DFT results

LDA predicts that rock salt InSe (space group Fm-3m) has an electronic density of states near the Fermi level (within about 0.4 eV) of 0.437 states/eV per atom.
rVV10 predicts that an In_{Pt} center (next to 3 Se and 3 Te) in ordered PtSe1.2Te0.8 (space group P-3m1) (1 in 20) has an electronic density of states near the Fermi level (within about 0.4 eV) of 0.358 states/eV per atom.
r2SCAN+rVV10 gives a V_{Y}[0] center in Y2Ni4Ga3Si (space group P-4m2) (30-atom cell, from the pure elements) a defect formation enthalpy ΔHf of 4.70 eV.
PET-MAD-S 1.6 (machine-learned potential) gives an As_{Sn} center (site 2 of 6) in Sn3GeSi2 (space group Cm) (1 in 18) a ΔE_sub of 0.34 eV.
PBEsol predicts that a (11-20)-oriented TiPdGe surface (space group P63mc) (8.4 Å film) has an electronic density of states near the Fermi level (within about 0.2 eV) of 0.911 states/eV per atom.
r2SCAN predicts that a (0 1 0)-oriented VRuO3 surface (space group P-1) (12.7 Å film) (remark: doubtful) has an electronic density of states near the Fermi level (within about 0.2 eV) of 0.337 states/eV per atom, a spin polarisation near the Fermi level of 85.34 % and a maximum atom-resolved spin moment of 1.388 μB.
r2SCAN+rVV10 predicts that a (0 1 0)-oriented CrRh2 surface (space group Cmcm) (13.7 Å film) has an electronic density of states near the Fermi level (within about 0.2 eV) of 1.243 states/eV per atom.
r2SCAN+SOC predicts that a Hf_{W}[0] center in HfTa2WSi2 (space group Fmm2) (36-atom cell, from the pure elements) (remark: doubtful: it includes the strain energy of another functional's geometry) has a defect formation enthalpy ΔHf of -1.02 eV.
r2SCAN predicts that a (1 0 0)-oriented ordered Hg0.5Zn0.5Se surface (space group Pna21) (10.7 Å film) has a surface energy per unit area of 0.25 J m-2.
r2SCAN predicts that a (1 0 0)-oriented CoPTe surface (space group Pmn21) (9.0 Å film) has an average distance from each atom to its closest neighbor of 2.266 Å, an extent of the slab's atomic coordinates along the surface normal of 7.813 Å and a closest atom–atom distance of 2.136 Å.
HSE06 gives ZrTa2Al4 (space group I4/mmm) a calculated energy band gap of 0.00 eV.
PBEsol predicts that a (1 0 1)-oriented IrRh2Al3 surface (space group P4/mmm) (11.3 Å film) has a workfunction of 4.07 eV.
LDA gives C substituting for N (next to 4 Al) in Ga4Al3N3P4 (space group Cm) (1 in 9) (remark: doubtful) a total spin magnetic moment of the cell of 0.000 μB and a maximum atom-resolved spin moment of 0.000 μB.
SevenNet-l3i5 (machine-learned potential) predicts that a Pb_{Bi} center in UBi2O6 (space group P-3m1) (1 in 8) has a ΔE_sub of 0.72 eV.
PBEsol gives a (1 1 0)-oriented Hf2Pt2AlSb surface (space group I-42d) (4.4 Å film) a surface energy per unit area of 1.86 J m-2.
PBEsol predicts that a neutral Ti vacancy (site 2 of 4) in Ti7CuAl6 (space group P2/m) (28-atom cell, from the pure elements) has a defect formation enthalpy ΔHf of 2.00 eV.
r2SCAN predicts that a neutral Nb vacancy in Li3Ba2NbN4 (space group C2/c) (60-atom cell) (remark: doubtful: a label or description may not fit the structure that was computed) has a total spin magnetic moment of the cell of 5 μB and a maximum atom-resolved spin moment of 0.937 μB.
BEEF-vdW gives Cd substituting for Ag in CrAg3Se4 (space group P-43m) (8.33% Cd) an electronic density of states near the Fermi level (within about 0.4 eV) of 0.525 states/eV per atom, a spin polarisation near the Fermi level of 43.64 %, a total spin magnetic moment of the cell of 5.393 μB and a maximum atom-resolved spin moment of 2.060 μB.
HSE06 predicts that a (0001)-oriented Nb3C2 surface (space group R-3c) (10.0 Å film) (remark: doubtful: it includes the strain energy of another functional's geometry) has a surface energy per unit area of 3.52 J m-2.
LDA predicts that Sn3P4 (space group R-3m) has an electronic density of states near the Fermi level (within about 0.4 eV) of 0.315 states/eV per atom.
HISS gives a Se_{S} center (site 3 of 4) in Ca2GeS4 (space group P21) (1 in 16) a calculated width of the largest electronic gap close to EF of 3.927 eV and a calculated energy gap between occupied and unoccupied states of 3.927 eV.
r2SCAN predicts that a S_{Se} center in In3Se2 (space group R-3m) (1 in 14) has an electronic density of states near the Fermi level (within about 0.4 eV) of 0.245 states/eV per atom.
PBEsol gives an In_{Li} center in ferroelectric LiNbO3 (1 in 8) a ΔE_sub of 4.10 eV.
SCAN+rVV10 predicts that a S_{C} center (next to 2 Hf, 3 Ta and 1 V) in HfTa4VC4 (space group P2/m) (1 in 16) (remark: doubtful: it includes the strain energy of another functional's geometry) has a ΔE_sub of 1.24 eV.